Calculated properties

formula	space group	functional	remark	thermal expansion coefficient along the c axis at 300 K [10⁻⁶/K]	expt.
wurtzite CdSe	P63mc	DFT (PBEsol)	doubtful	2.515	linear thermal expansion coefficient = 2.9 10⁻⁶/K (hexagonal, along c)